DFT results

PBEsol gives the band of the antisymmetric C-H stretch of CH3 bonded to Si (4 modes per cell) at the reacting site after the step O-H* + SiMe3(OEt) → O-SiMe2(OEt)* + CH4 on amorphous SiO2 with 4.1 OH/nm² (A_cell = 1.5 nm²) (remark: not checked against measurements; one small patch, and a learned potential made the glass; the product may have lower forms; rough, from few k-points) an infrared intensity per cell, sum of the two in-plane polarizations of 1900 km/mol.

r2SCAN+rVV10 gives the band of the symmetric Si-C stretch of CH3 bonded to Si (one mode per cell) at the reacting site after the step Si-H* + SiMe3(NMe2) → Si-SiMe3* + HNMe2 on Si(100)-(2×1), with one H on each dimer atom (1.2 nm² cell) (remark: not checked against measurements; the product may have lower forms) an out-of-plane IR intensity per cell of 4.7 km/mol.

PBEsol predicts that the band of the symmetric C-H stretch of CH3 bonded to Si (3 modes per cell) at the reacting site after the step SiMe3(NMe2) → SiMe3* + NMe2* on bare Al(111) (1.1 nm² cell) (remark: not checked against measurements; the product may have lower forms) has an out-of-plane IR intensity per cell of 7.9 km/mol.

r2SCAN+rVV10 gives the band of the scissor of SiH2 bonded to two O (one mode per cell) at the reacting site after the step O-H* + O-SiH2(NEt2)* → (O)2SiH2* + HNEt2 (earlier: SiH2(NEt2)2 binds at O-H and loses NEt2 as HNEt2) on amorphous InGaZnO4 with 6.9 OH/nm² (A_cell = 1.2 nm²) (remark: not checked against measurements; one small patch, and a learned potential made the glass; the product may have lower forms) an out-of-plane IR intensity per cell of 50 km/mol.

r2SCAN+rVV10 predicts that the band of the Hf-O stretch of O bonded to Hf and three La (mixed with the skeletal bend at La bonded to eight O; one mode per cell) at the reacting site after the step O-HfCl3* + H2O → O-HfCl2(OH)* + HCl (earlier: HfCl4 binds at O-H and loses Cl as HCl) on hydroxylated hexagonal La2O3(0001) surface with 10.0 OH/nm² (A_cell = 1.2 nm²) (remark: not checked against measurements; one of several forms of this termination; the product may have lower forms) has an out-of-plane IR intensity per cell of 57 km/mol.

r2SCAN+rVV10 predicts that the band of the antisymmetric N-C stretch of CH3 bonded to N (mixed with the rock of CH3 bonded to N; one mode per cell) at the reacting site before the step NMe2* → MeN=CH2* + H* (earlier: NMe2 is adsorbed alone) on bare (0001)-oriented Ru (A_cell = 1.0 nm²) (remark: not checked against measurements) has an out-of-plane IR intensity per cell of 0.0 km/mol.

rev-vdW-DF2 predicts that the band of the symmetric C-H stretch of CH3 bonded to Si (3 modes per cell) at the reacting site after the step O-H* + SiMe3(NMe2) → O-SiMe3* + HNMe2 on (0001)-oriented β-Si3N4 with 6.0 OH and 6.0 NH surface species per nm² (A_cell = 1.5 nm²) (remark: not checked against measurements; the product may have lower forms) has an out-of-plane IR intensity per cell of 2.7 km/mol.

PBEsol predicts that the band of the rock of CH2 bonded to C and Ir (mixed with the rock of CH3 bonded to C; one mode per cell) at the reacting site before the step ZnEt* → Zn* + Et* (earlier: ZnEt2 dissociates at its bond to Et) on bare (111)-oriented Ir (A_cell = 1.0 nm²) (remark: not checked against measurements) has an out-of-plane IR intensity per cell of 0.0 km/mol.

PBEsol predicts that the band of the bend of OH bonded to two Hf (mixed with the antisymmetric Hf-O stretch of O bonded to two Hf; the 4th highest in wavenumber of 5 such; one mode per cell) at the reacting site before the step O-HfCl3* + H2O → O-HfCl2(OH)* + HCl (earlier: HfCl4 binds at O-H and loses Cl as HCl) on amorphous HfO2 with 6.7 OH/nm² (A_cell = 1.2 nm²) (remark: not checked against measurements; one small patch, and a learned potential made the glass) has an out-of-plane IR intensity per cell of 110 km/mol.

rev-vdW-DF2 predicts that the band of the C-C stretch of CH3 bonded to C (one mode per cell) at the reacting site before the step Et* + H* → C2H6 (earlier: C2H6 dissociates at a bond to H) on bare Rh(111) (1.0 nm² cell) (remark: not checked against measurements) has an out-of-plane IR intensity per cell of 0.5 km/mol.

PBEsol gives the band of the skeletal bend at C bonded to three C and Ru (the 3rd highest in wavenumber of 3 such; 2 modes per cell) at the reacting site after the step Ru(dmbd)(CO)3 → Ru(dmbd)(CO)2* + CO* (dmbd = 2,3-dimethylbutadiene) on bare (110)-oriented Mo (A_cell = 1.1 nm²) (remark: not checked against measurements; the product may have lower forms) an out-of-plane IR intensity per cell of 1.7 km/mol.

r2SCAN+rVV10 gives the band of the bend of OH bonded to Al (mixed with the Al-O stretch of OH bonded to Al; motion of the slab's own bonds; the higher in wavenumber of 2 such; one mode per cell) at the reacting site before the step O-H* + HfCl4 → O-HfCl3* + HCl on amorphous Al2O3 with 7.2 OH/nm² (A_cell = 1.1 nm²) (remark: not checked against measurements; one small patch, and a learned potential made the glass; other bonds also changed, which the equation doesn't show) an out-of-plane IR intensity per cell of 2.7 km/mol.